Computed values

## interstitial H near the orthorhombic Hf₀.₅Zr₀.₅O₂(100)/amorphous Al₂O₃ interface, site in a-Al₂O₃ at 3.5 Å from interface no. 1, bound to 1 O in the +1 state and to 2 Al in the -1 state
HISS results
remark: one site in one model; one charge is only metastable; its depth differs with its charge; the same calculation in HSE06 missed its lab check
(+1/0) charge transition level above the VBM of orthorhombic Hf₀.₅Zr₀.₅O₂: 6.50 eV

## anatase TiO2 with 1 In for Ti and 1 Cl for O in 16 formula units, lowest arrangement found, stress-free, space group Pm, the ideal anatase cell's axes a ≤ b, single domain at 0 K and fixed strain
LDA results
remark: the same calculation in r2SCAN+rVV10 missed its lab check; the cell is polar, so this may be a frozen ferroelectric's response
smallest principal component of the static permittivity tensor: 25.2
intermediate principal static relative permittivity: 69.8
largest principal static dielectric constant: 78.9

## 4H-silicon carbide, Co interstitial (Coᵢ), 4H, q = +1, S = 2/2, phonon–free-carrier scattering neglected, n_d = 1×10²⁰ cm⁻³, T = 300 K, relaxation-time approximation
PBEsol (partly with r2SCAN force constants) + T-matrix and Boltzmann transport results
remark: the same calculation in r2SCAN missed its lab check on dopants that give free carriers; the defect's scattering is probably a little low; leaves out scattering by the defect's spin or reorientation
upper cutoff frequency for 50% of the cumulative phonon thermal conductivity: 2.6 THz
phonon MFP at 50% thermal conductivity accumulation: 1200 nm

## transition state 1 in the aqueous-phase Si–O scission of the SiGe model cluster SiH₂(GeH₃)-OH by HF, 3 further explicit waters, etchant at 1 mol/L, associative path; at this point: Si-F forms and 2 H transfers
ωB97M-V/SMD//B3LYP-D4 results
Wiberg bond index (WBI) for the Si-O bond to the departing group: 0.55
net atomic charge of the silicon centre from intrinsic atomic orbitals: 0.94 e
q_IAO(leaving O): -0.92 e
Si-F Wiberg bond order (forming bond): 0.31

## SrF2(111), reaction Sr(OCH3)* + F* + CH3OH(g) → Sr(OCH3)2* + HF(g) at a top Sr atom (originally bonded to 7 F), 1.29 nm² cell
RPBE//r2SCAN+rVV10 results
remark: not checked against measurements
ligand uptake energy (negative = exothermic): 1.08 eV

## MgO (magnesium oxide), defect pair of N at the O position and Li at the Mg position (N_O–Li_Mg), charge +3, spin 1/2, about Cs symmetry, nucleus: Mg with 6 O at 1.97 to 2.15 Å and 1 N at 2.46 Å, 2.46 Å from the atom with the most spin
r2SCAN on HSE06 geometries results
remark: the isotropic part lacks core polarization
isotropic HFCC of magnesium-25: -1.82 MHz
b(²⁵Mg) = (A∥ − a)/2: -0.39 MHz

## reaction Zr(CH3O)(MeCp)2(CH3)* → Zr(CH3O)(MeCp)2(CH2)* + H* on Si-terminated ZrSi2(021) (axes c < a < b)
harmonic transition-state theory on RPBE//rev-vdW-DF2 results
decadic logarithm of the forward rate coefficient in s⁻¹ at 200 °C: 3.7
decadic logarithm of the forward rate coefficient in s⁻¹ at 300 °C: 5.3
decadic logarithm of the forward rate coefficient in s⁻¹ at 400 °C: 6.5
log10 of the backward rate constant in site⁻¹ s⁻¹ at 300 °C and unit coverages: 0.1
log10 of the reactive uptake coefficient per gas-surface collision at T = 300 °C: -15.3

## gaseous Al(acac), name: (acetylacetonato)aluminium
G0W0@ωB97X-D3(BJ)//ωB97X-D3(BJ) results
remark: not checked against measurements
ionization energy of occupied level 8, counted from the highest, degenerate levels grouped: 14.9 eV
ionization energy of occupied level 9, counted from the highest, degenerate levels grouped: 14.9 eV
ionization energy of occupied level 10, counted from the highest, degenerate levels grouped: 15.2 eV
ionization energy of occupied level 11, counted from the highest, degenerate levels grouped: 15.4 eV
ionization energy of occupied level 12, counted from the highest, degenerate levels grouped: 15.8 eV
ionization energy of occupied level 13, counted from the highest, degenerate levels grouped: 16.9 eV

## Ge (germanium), Ga–vacancy pair (V_Ge–Ga_Ge), -3 charge state, lattice parameters fixed at experimental values
r2SCAN results
remark: such values missed their lab check; one k-point can split like atoms by about 0.3 eV
Ge 2p XPS binding energy shift from the pristine host (initial-state approximation, one atom 2.6 Å away from the defect center): -1.03 eV
mean initial-state Ge 2p binding energy shift of 2 atoms at 2.7 Å from the defect centre, relative to the pristine crystal: -1.03 eV
mean initial-state Ge 2p binding energy shift of 3 atoms at 3.0 Å from the defect centre, relative to the pristine crystal: -0.71 eV
mean initial-state Ge 2p binding energy shift of 3 atoms at 4.1 Å from the defect centre, relative to the pristine crystal: -0.74 eV
mean initial-state Ge 2p binding energy shift of 2 atoms at 4.2 Å from the defect centre, relative to the pristine crystal: -0.77 eV
initial-state Ge 2p core-level binding-energy shift relative to the perfect crystal (single atom 4.9 Å from the defect center, lower value of the 2 inequivalent sites at that distance): -0.66 eV

## non-crystalline In-Ga oxide of metal composition In:Ga = 1:1, In atom (bonded to 5 O; 3.54 Å from the defect) at an O vacancy holding one H (charge -1; as H on metal; the missing O was bonded to 1 In and 2 Ga; nearest metals Ga at 1.7 Å, In at 2.0 Å, Ga at 3.0 Å, Ga at 3.5 Å and Ga at 3.5 Å)
HSE06 on r2SCAN geometries results
remark: such values missed their lab check, which had only other elements; a learned potential made the glass; it may ionize in a larger cell; metals trap two of the electrons, and in HSE06 such forms are almost never as stable as charge +1; includes a lasting rearrangement of the glass
¹¹⁵In NMR quadrupolar coupling parameter C_Q: -219 MHz

## the gas-phase ligand exchange PtCl2(CO)2 + Al(C2H5)3 → Pt(C2H5)Cl(CO)2 + Al(C2H5)2Cl
transition-state theory with Eckart tunneling on ωB97M-V//ωB97X-D3(BJ) results
remark: not checked against measurements; overstated, as the saddle lies below the reactants
log₁₀ reaction probability per collision (100 °C, high-pressure limit): -6.1
log₁₀ reaction probability per collision (200 °C, high-pressure limit): -6.3
log₁₀ reaction probability per collision (300 °C, high-pressure limit): -6.3
log₁₀ reaction probability per collision (400 °C, high-pressure limit): -6.4

## polar orthorhombic (Pca21) ZrO2 with Ba on 6.25% of the cation sites and Ta on 12.5% of the cation sites, stress-free, one quasi-random Zr26Ta4Ba2O64 cell
r2SCAN results
remark: not checked against measurements
mean high-frequency relative permittivity: 5.09

## Mo(110) (clean surface), Ni atom (in C10H9Ni; bonded to 4 C, and to 4 Mo of the surface) of reacted NiCp2 (split into C10H9Ni (on Mo) and H (on Mo)), at a coverage of 0.89/nm²
r2SCAN+rVV10 results
remark: other products may be lower
smallest bond length d(Ni–C): 1.99 Å
d_max(Ni–C): 2.09 Å
shortest Ni–Mo_surf bond distance: 2.40 Å
maximum Ni–Mo bond distance to the substrate: 2.78 Å
vertical position with respect to the top non-H surface atom prior to adsorption: 1.8 Å

## bare C54-TiSi2(001), C atom (bonded to 2 Si and 3 Ti of the surface) of reacted CF (split into C (on Si and Ti) and F (on Ti)), coverage 0.64 per nm²
PBEsol ΔSCF on r2SCAN+rVV10 geometries results
remark: its lab check passed, but had no case like this; the thin slab distorts; the surface is metastable, as it has a lower form; other products may be lower
C 1s binding energy (referenced to the Fermi level, calibrated to one measured line): 282.95 eV

## non-crystalline In-Ga oxide of metal composition In:Ga = 2:1, O atom (bonded to 3 In; 3.87 Å from the defect) at an O vacancy (charge +2; the missing O was bonded to 2 In and 1 Ga; nearest metals Ga at 2.6 Å, In at 2.6 Å, In at 2.8 Å, In at 3.2 Å and In at 3.4 Å)
r2SCAN results
remark: such values missed their lab check; a learned potential made the glass; includes a lasting rearrangement of the glass
¹⁷O quadrupole coupling constant (C_Q): 6.13 MHz
asymmetry η_Q of the quadrupole coupling tensor: 0.28

## cleavage of the Si–O bond in Si(CH₃)₂(OH)-OSiH₃, a molecular model of low-k organosilicate glass, by the H₂PO₄⁻ ion in water, with 3 extra explicit water molecules and 1 M etchant, via an associative route
LC-ωPBE-D3(BJ)/SMD//B3LYP-D4 results
remark: this method missed its lab check
maximum Gibbs energy rise from the reactants or any minimum to a later transition state at 25 °C: 98.2 kJ/mol
common logarithm of the transition-state theory (TST) rate per bond per second in 1 molar etchant at 25 °C: -4.4

## unmodified nickel (111), ordered monolayer of the thiol C12H23F3S (R-SH → RS* + ½ H2, R = 12,12,12-trifluorododecyl), 3.21 molecules/nm², 1 per cell
r2SCAN+rVV10 on rev-vdW-DF2 geometries results
remark: not checked against measurements
monolayer formation energy per molecule from the uncoated substrate and the vapor (negative values favorable): -2.87 eV
substrate workfunction (WF) before SAM deposition: 5.02 eV

## 6-layer stack of BN in Ab Ca Ab Bc Ab Bc stacking, stacking written from the bottom layer up, anion sites capitalized
LDA results
remark: not checked against measurements
lattice constant set equal to that of the freestanding monolayer: 2.489 Å
Δφ (electrostatic potential in vacuum, above minus below): 147.4 mV
2D polarization P_z (+z upward, normal to the layers): 1.305 pC/m

## α-cristobalite SiO₂(101) at a hydroxyl coverage of 4.9 nm⁻² (one OH per silanol Si), reaction O-InMe(dmp)* + NH3 → O-In(NH2)(dmp)* + CH4 (co-reactant's ligand exchange; following O-H* + InMe2(dmp) → O-InMe(dmp)* + CH4; the grafted In is bonded to one O of the surface; dmp = 3-dimethylaminopropyl), lateral cell size 1.63 nm²
rev-vdW-DF2//r2SCAN+rVV10 results
remark: r2SCAN+rVV10 missed its lab check on barriers; a higher saddle may lie on the way
E_act (adsorbed reactants → TS): 1.30 eV
saddle-point energy relative to the reactant asymptote: 0.65 eV

## HfZrO₄ (HZO) in Cmmm, P at the O position (P_O), Wyckoff site 4g with 1 Hf and 2 Zr neighbors at an average distance of 2.10 Å
r2SCAN results
Bader charge of the P atom in charge state +7: 3.88 e

## Al diffusion along the coincidence interface of Ru(0001) with O-terminated α-quartz SiO2(0001), 13:4 heterointerface supercell, azimuthal angle 13.9°, misfit strain of -0.9% and -0.9% accommodated in SiO₂
PBEsol results
remark: the same calculation in r2SCAN missed its lab check; an idealized interface; may depend on the cell's width
E_m^[21̄1̄0] (Al interstitial/interstitialcy): 1.95 eV
E_m^[011̄0] (Al interstitial/interstitialcy): 1.95 eV

## bare (010) surface of NiSi (space group Pnma, b < a and b < c), surface Ni atom (bonded to 4 Si, and to Zr of the adsorbate; 0.1 Å below the adsorbate-free surface's top heavy atom) beside intact adsorbed Zr(NMe2)4, at a coverage of 0.44/nm²
RPBE ΔSCF on r2SCAN+rVV10 geometries results
remark: its lab check passed, but had no case like this; the thin slab distorts; the surface is metastable, as it has a lower form; partly dissociated, with a bond stretched by over 18%; its calibration, in a metal, may not carry over
Ni 2p3/2 binding energy (referenced to the Fermi level, calibrated to one measured line): 853.07 eV

## diamond (carbon), defect pair of a substitutional O atom and a substitutional Be atom (O_C–Be_C), charge -1, spin 1/2, about Cs symmetry, nucleus: O with 2 C at 1.45 Å and 1 Be at 1.62 Å, part of the defect, 2.07 Å from the atom with the most spin
r2SCAN on HSE06 geometries results
remark: the sign means little, as η is near 1
nuclear quadrupole coupling constant of ¹⁷O: -11.0 MHz

## gas-phase dissociation MnCp(CO)2(OH2) → Mn(CO)2(OH2) + Cp
B2GP-PLYP-D3(BJ)//ωB97X-D3(BJ) results
remark: not checked against measurements; the double hybrid and the other functionals disagree
energy required to break the bond at T = 0 K: 5.26 eV